Calculated properties

Crystal  Space group  System  Theory  Distance from the Nb atom to its nearest neighbour, S (charge +2) [Å]  Displacement of the Nb atom from the lattice site (charge +2) [Å]  Distance from the Nb atom to its nearest neighbour, S (charge +1) [Å]  Displacement of the Nb atom from the lattice site (charge +1) [Å]  Distance from the Nb atom to its nearest neighbour, S (charge 0) [Å]  Displacement of the Nb atom from the lattice site (charge 0) [Å]
Ge4Se3S  P-1  Nb on Ge's site, an ordered alloy, on the 2i site with 1 S + 2 Se neighbours at a mean 2.53 Å  HSE06  2.38  0.48  2.50  0.53  2.53  0.75